Simulation summary

the gas-phase dissociation VHEt3⁻ → VHEt2⁻ (rearranged) + C2H5 was studied in ωB97M-V//ωB97X-D3(BJ) (remark: not checked against measurements; unsure, as CCSD(T) disagrees), where its reaction energy for dissociation at 0 K equals 2.51 eV. Within rev-vdW-DF2//r2SCAN+rVV10, the reaction YCl3(py)* + 3 H* (on O) → Y vacancy holding 3 H + YCl3(py)(g) (py = pyridine) at a top Y atom (originally bonded to 5 O) on clean Y₂O₃(111) surface of the bixbyite phase (A = 1.94 nm² per surface cell) (remark: not checked against measurements; a state may be metastable) is found to have a ΔE_des of the etch product of 5.91 eV. HCl-induced Ge–N bond rupture in the oxidized germanium nitride surface model GeF₃-NH₂ under aqueous conditions (associative reaction path, 1 M etchant as a preformed complex, 3 added explicit waters) was studied in B3LYP-D4/C-PCM (remark: this method missed its lab check), where its Gibbs free energy rise ΔG (25 °C, between the two barrier-defining points of ωB97M-V) equals 84.8 kJ mol⁻¹. Within rev-vdW-DF2//r2SCAN+rVV10, the removal of one surface atom as LaBr3(g) on La₂O₃(0001) (hexagonal), starting from the bare surface, with 5.8 O per square nanometre exchanged for 2 Br apiece (A = 1.20 nm² per surface cell) (remark: not checked against measurements; a rebuilt layer, which a real surface needn't reach; an upper bound) is found to have an energy of removal at the most favourable site found, using surface ligands where any are needed of 5.41 eV. A substitutional Rh impurity at the In site (Rh_In) in w-InN was studied in r2SCAN meta-GGA, where its Q_Bader(Rh), q = +2 equals 1.21 e. Within HSE06 on r2SCAN geometries, a recoiling Ga atom in GaN (space group P63mc) (wurtzite structure, bonded to 4 N, 192-atom cell at 0 K, kicked about 3° off [10-10], 59° from pointing at a bonded neighbour, on a line that passes 0.6 Å from the N atom 3.7 Å ahead, one trajectory after a recoil of 51.4 eV) (remark: not checked against measurements) is found to have a maximum potential energy along the trajectory relative to the perfect crystal of 39.21 eV. Within DD-PBE0 on HSE06 geometries, a substitutional Os impurity at the Ga site (Os_Ga) in zinc-blende GaAs (charge 0, spin 1/2, about C3v symmetry, nucleus: As with 4 Ga at 2.45 Å, 6.12 Å from the atom with the most spin, mean of 3 alike) (remark: sensitive to the k-mesh; the isotropic part lacks core polarization) is found to have an isotropic hyperfine coupling to arsenic-75 of 60.4 MHz and a ⁷⁵As anisotropic hyperfine constant b (A∥ = a + 2b) of 2.62 MHz. Zr substituting for one Al atom in the top layer of Al/Ru-terminated RuAl(110) was studied in BEEF-vdW on rescaled rev-vdW-DF2 geometries (remark: the same calculation in rev-vdW-DF2 missed its lab check on pure metals), where its formation energy of substitutional Zr on the Al site (referenced to the elemental solids) equals -0.42 eV and its segregation energy relative to the equivalent site 4.2 Å below the surface (negative if this site is favored) equals -0.40 eV. V_O+Cl near the interface of the HfO₂/SiO₂/Si(001) stack (0.1 Å into the amorphous SiO₂ from interface 1, the upper (001) face of silicon against SiO₂) was studied in r2SCAN meta-GGA (remark: one site in one model; shallow levels aren't counted; the passivant doesn't stay bonded at the defect; its depth differs with its charge), where its q for all EF within the Si band gap equals -1 e. A substitutional W impurity at the Ga site (W_Ga) in beta-Ga₂O₃ (space group C2/m) (charge +1, spin 1, on the Ga site with 6 O at a mean 2.00 Å, about C1 symmetry, nucleus: Ga with 6 O at 1.92 to 2.08 Å, 3.1 Å from the atom with the most spin) was studied in HSE06 hybrid DFT (remark: the isotropic part lacks core polarization), where its smallest-magnitude principal value of the ⁶⁹Ga hyperfine tensor equals 106 MHz, its intermediate-magnitude principal value of the ⁶⁹Ga hyperfine tensor equals 107 MHz and its principal value of A(⁶⁹Ga) with the greatest magnitude equals 112 MHz. An O atom (neighbours Ga at 1.88 Å (which has 4 O), Zn at 1.95 Å (4 O), Zn at 1.99 Å (4 O), Zn at 2.24 Å (5 O); 2.49 Å from the defect) at an O vacancy with one H 2.4 Å away (charge -1; as H on metal; the missing O was bonded to 4 Zn; the metals nearest to the vacant site are Zn at 1.6 Å, Zn at 1.6 Å, Zn at 1.8 Å, Zn at 2.3 Å and Zn at 3.2 Å) in amorphous Ga-Zn mixed oxide with a molar Ga-to-Zn ratio of 1:5 was studied in r2SCAN meta-GGA (remark: such values missed their lab check; a learned potential made the glass; the structure isn't a minimum in HSE06; it may ionize in a larger cell; metals trap two of the electrons, and in HSE06 such forms are almost never as stable as charge +1), where its ¹⁷O quadrupolar coupling constant C_Q equals -3.37 MHz and its quadrupole asymmetry parameter η equals 0.56. the gas-phase dissociative electron attachment e⁻ + Si(nBu)Cl3 → Si(nBu)Cl2⁻ + Cl was studied in CCSD(T)//ωB97X-D3(BJ) (remark: not checked against measurements), where its thermodynamic threshold energy at 0 K equals 2.55 eV. Within transition-state theory with Eckart tunneling on r2SCAN-D4//ωB97X-D3(BJ), the gas-phase addition Mo((CH3)3CN)2(N(CH3)2)2 + SiH4 → MoH(SiH3NC(CH3)3)((CH3)3CN)(N(CH3)2)2 (remark: not checked against measurements; part of the path wasn't followed, so the barrier may be higher; may be far slower at low pressure) is found to have a log10(k∞/cm³ molecule⁻¹ s⁻¹) at 100 °C of -25.9, a log10(k∞/cm³ molecule⁻¹ s⁻¹) at 200 °C of -23.6, a log10(k∞/cm³ molecule⁻¹ s⁻¹) at 300 °C of -22.1 and a log10(k∞/cm³ molecule⁻¹ s⁻¹) at 400 °C of -21.0. Within PBEsol on HSE06 geometries, Ga on Al's site next to Zn on Al's site in wurtzite AlN (space group P63mc) (charge 0, spin 1/2, about Cs symmetry, nucleus: Ga with 4 N at 1.94 to 1.95 Å, part of the defect, 4.9 Å from the atom with the most spin) (remark: the isotropic part lacks core polarization) is found to have an isotropic hyperfine parameter a(⁶⁹Ga) of -10.6 MHz and an anisotropic part (A∥ − a_iso)/2 of the ⁶⁹Ga hyperfine interaction of 4.14 MHz. The reaction AsH2C(CH3)3(g) + CH3* → AsHC(CH3)3* + CH4(g) (exchange with a surface group; the molecule's H atom bonds to the surface group's C atom, and the rest of the molecule stays on the surface) at a surface In atom on otherwise clean InAs(110) surface (neighbouring As site occupied by H, cell area 1.57 nm²) was studied in RPBE//r2SCAN+rVV10 (remark: not checked against measurements), where its forward reaction barrier from the adsorbed state equals 1.12 eV, its ETS relative to separated reactants equals 1.05 eV and its reverse activation energy from the adsorbed products equals 1.62 eV. A Si atom (in C6H18SbSi2Zn; bonded to 3 C and Sb; one of 2 alike) of the adsorbed product of the step O-ZnCl* + Sb(SiMe3)3 → O-Zn(Sb(SiMe3)2)* + SiMe3Cl (earlier: ZnCl2 binds at O-H and loses Cl as HCl) on α-cristobalite SiO₂(101) surface with 4.9 single silanol groups per nm² (surface concentration Γ = 0.61 nm⁻²) was studied in HSE06 ΔSCF on r2SCAN+rVV10 geometries (remark: its lab check passed, but had no case like this; the product may have lower forms; less sure, as electrons probably drifted into a level that the hole pulls down), where its binding energy Eb of the silicon 2p3/2 level with respect to the vacuum level of the surface without adsorbates (calibrated to one measured line) equals 105.46 eV and its XPS chemical shift of Si 2p3/2 from the substrate component equals -3.23 eV. Within harmonic transition-state theory on rev-vdW-DF2, MoOCl₃* dissociation to MoOCl₂* + Cl* on Al/Mo(110) with 14.3 Al atoms/nm² (lateral cell area: 1.12 nm²) (remark: this method missed its lab check on clean surfaces' barriers; it may split as it lands; may be too fast, as any rise to the separated fragments isn't counted) is found to have a decadic logarithm of the forward rate coefficient in s⁻¹ at 200 °C of 11.6, a decadic logarithm of the forward rate coefficient in s⁻¹ at 300 °C of 11.8 and a decadic logarithm of the forward rate coefficient in s⁻¹ at 400 °C of 12.0. tantalum substituted on a Ti site at the CSL interface between C54-type TiSi₂(001) and Si-terminated 3C-SiC(111) (solute density one per 0.59 nm², 3:7 coincidence cell, 10.7° rotation, SiC strained by 1.6% and 1%, cell setting with a shortest and c longest) was studied in GGA-PBEsol (remark: the same calculation in r2SCAN missed its lab check; an idealized interface, with no sites tried inside the SiC), where its change in Griffith work of interfacial separation per solute atom (Rice-Wang, negative if embrittling), solute on the TiSi₂ fracture surface equals 0.01 eV. Within r2SCAN meta-GGA, an In atom (neighbours O at 2.04, 2.15, 2.17, 2.31 and 2.34 Å; nearest metal Ga at 3.39 Å; 1.57 Å from the defect) at an O vacancy (charge +2; the missing O was bonded to 2 In and 1 Ga; nearest metals In at 1.6 Å, Ga at 2.6 Å, In at 2.6 Å, Ga at 3.1 Å and Ga at 3.6 Å) in amorphous In-Ga mixed oxide with a molar In-to-Ga ratio of 1:2 (remark: such values missed their lab check, which had only other elements; a learned potential made the glass; includes a lasting rearrangement of the glass) is found to have a quadrupole coupling constant C_Q of ¹¹⁵In of 245 MHz and a quadrupole asymmetry parameter η of 0.11. Si-N bond breaking by H2O (H₃PO₄-assisted, aqueous, Si3N4 cluster model SiF₃-NHSi(NH₂)₃) (3 additional explicit water molecules, 1 M etchant, associative mechanism) was studied in ωB97M-V/SMD//B3LYP-D4 (remark: this method missed its lab check; the change with temperature is unreliable; ωB97M-V's Si-N barriers are far below those from measured etch rates), where its Gibbs free energy of activation ΔG‡ at 80 °C for the greatest climb from the reactants or any previously reached minimum equals 22.1 kJ mol⁻¹, its log10 of the per-bond transition state theory rate in s⁻¹ at 80 °C in 1 M etchant equals 9.6, its Gibbs free energy of activation ΔG‡ at 160 °C for the greatest climb from the reactants or any previously reached minimum equals 38.3 kJ mol⁻¹ and its log10 of the per-bond transition state theory rate in s⁻¹ at 160 °C in 1 M etchant equals 8.3. Within ωB97X-D3(BJ), the product complex of the gas-phase ligand exchange PtH(CH3)2Cp + AlH3 → PtH2(CH3)Cp + AlH2(CH3) (singlet) is found to have a Pt-C internuclear distance for the bond broken in going from reactants to products of 3.93 Å, a MBO(Pt–C) for the bond broken during the reaction of 0.00, an Al-H internuclear distance for the bond broken in going from reactants to products of 2.09 Å, a MBO(Al–H) for the bond broken during the reaction of 0.16, a Pt–H distance (bond formed in the reaction) of 1.56 Å and a Pt–H Mayer BO (bond made in the reaction) of 0.70. A substitutional Co impurity at the Sn site (Co_Sn) in cassiterite (SnO₂) (charge -1, spin 2, about D2h symmetry, nucleus: Sn with 6 O at 2.04 to 2.09 Å, 3.15 Å from the atom with the most spin, mean of 2 alike) was studied in r2SCAN on HSE06 geometries, where its net unpaired spin inside the atomic Voronoi polyhedron equals -0.001 electrons. Na migration by the vacancy mechanism in Nb (space group Im-3m) (on Nb's site, paired with a vacancy of Nb) was studied in r2SCAN meta-GGA, where its Bader atomic charge of sodium in the transition-state configuration equals 0.70 e, its Na magnetic moment at the saddle point equals 0 Bohr magnetons, its saddle-point relaxation volume equals -3.7 Å³ and its minimum Na-Nb distance at the transition state equals 2.91 Å. Within BEEF-vdW on rev-vdW-DF2 geometries, an ordered monolayer of the alcohol C18H38O (R-OH → RO* + H*, R = octadecyl, H* on a surface anion) on α-Al₂O₃ (surface orientation (11̄02), no adsorbates) (4.11 molecules per square nanometre, with 1 in the computational cell) (remark: this kind of calculation missed its lab check; such changes were mostly too negative) is found to have a change in work function after coating, taken as the vacuum-level step with band bending neglected of -0.41 eV. A Si atom (in a molecule with no bond to the surface; bonded to 2 N and 2 C) of intact adsorbed SiMe2(NMe2)2 on H_fcc/Ru(0001) at θ_H = 1 (surface concentration Γ = 0.99 nm⁻²) was studied in RPBE ΔSCF on r2SCAN+rVV10 geometries (remark: not checked against measurements; at best metastable, as a reacted form is lower; the hole is probably overscreened in this small cell), where its core-level Si 2p3/2 binding-energy shift (relative to Si bonded to 2 N and 2 C in gaseous SiMe2(NMe2)2, after adding the adsorbate-free surface's work function) equals -0.31 eV. A neutral Si atom on P's site in GaP(001)-2×2:H (one hydrogen atom per dimer, 1.18 nm² surface cell) was studied in r2SCAN+rVV10, where its mean length of the Si atom's bonds to the host (in the top atomic layer (a covered site)) equals 2.41 Å, its mean length of the Si atom's bonds to the host (in the top atomic layer (a threefold site next to one anion)) equals 2.37 Å, its ⟨d(Si–host)⟩ for Si in atomic layer 3 equals 2.41 Å, its mean length of the Si atom's bonds to the host in the fifth atomic layer equals 2.37 Å, its mean length of the Si atom's bonds to the host (in the seventh atomic layer) equals 2.37 Å and its mean bond length of Si to its host neighbors in the ninth layer equals 2.36 Å. An O atom (bonded to 3 In and 1 Zn; 3.06 Å from the defect) at an O vacancy holding two H (charge 0; as two H on metals; the missing O was bonded to 2 In and 1 Ga; nearest metals In at 1.8 Å, Ga at 2.0 Å, In at 2.9 Å, Zn at 3.1 Å and In at 3.3 Å) in amorphous indium gallium zinc oxide with an atomic ratio of In:Ga:Zn = 3:1:1 was studied in LAK on r2SCAN geometries (remark: such values missed their lab check; a learned potential made the glass; includes a lasting rearrangement of the glass), where its ¹⁷O quadrupolar coupling constant C_Q equals 2.18 MHz. Within PBE0-D3(BJ)//ωB97X-D3(BJ), the gas-phase ion-pair formation e⁻ + GaMe2(iPr-amd) → GaMe2⁺ + iPr-amd⁻ + e⁻ (iPr-amd: N,N'-diisopropylacetamidinato) (remark: not checked against measurements) is found to have a thermodynamic threshold energy at 0 K of 8.30 eV. Within LC-ωPBE-D3(BJ)/SMD//B3LYP-D4, the aqueous cleavage of the Si-O bond of Si(OH)2-O in the ring Si(OH)2O(SiH2O)3 (a cluster model of SiO2) by HF2⁻ with NH4⁺ (associative reaction path, 1 M etchant as a preformed complex, 3 added explicit waters) (remark: this method missed its lab check) is found to have a Gibbs free energy of activation ΔG‡ at 25 °C for the greatest climb from the reactants or any previously reached minimum of 48.2 kJ mol⁻¹ and a log10 of the reaction rate per bond in 1/s from the Eyring equation at 25 °C with the preassociated etchant complex at 1 M of 4.4. A Cl atom (bonded to Ge of the surface) of reacted SiH3Cl (split into SiH3 (on Ge) and Cl (on Ge)) on clean Ge(100)-p(2×2) surface with asymmetric dimers (surface concentration Γ = 0.78 nm⁻²) was studied in PBEsol ΔSCF on r2SCAN+rVV10 geometries (remark: its lab check passed, but had no case like this; other products may be lower), where its binding energy Eb of the chlorine 2p3/2 level with respect to the vacuum level of the surface without adsorbates (calibrated to one measured line) equals 203.08 eV. An O atom (bonded to 2 In and 2 Zn; 3.37 Å from the defect) at interstitial H (charge +1; as a hydroxyl; nearest metals Zn at 2.5 Å, In at 2.6 Å, Zn at 2.6 Å, Zn at 2.6 Å and In at 3.0 Å) in amorphous In-Zn mixed oxide with a molar In-to-Zn ratio of 1:2 was studied in r2SCAN meta-GGA (remark: such values missed their lab check; a learned potential made the glass; includes a lasting rearrangement of the glass), where its ¹⁷O quadrupolar coupling constant C_Q equals -2.05 MHz and its quadrupole asymmetry parameter η equals 0.62. An O atom (bonded to 1 In and 2 Ga at 1.84 to 2.12 Å) in amorphous In-Ga-Zn oxide (In:Ga:Zn = 1:4:1) (defect-free, quenched sample 6) was studied in HSE06 on r2SCAN geometries (remark: such values missed their lab check; a learned potential made the glass; the sign means little, as η is near 1), where its ¹⁷O quadrupolar coupling constant C_Q equals 4.81 MHz.